Computed values

r2SCAN+rVV10 gives orthorhombic SrHfO3 in Pnma (non-spin-polarized) a volume per atom of 14 Å³ per atom.
r2SCAN+rVV10 gives monoclinic GeVTe6 in C2/m a mass density of 6.24 g/cm^3, an E_compound − E_competing phases of 31 meV per atom and an E_coh of 3.17 eV/atom.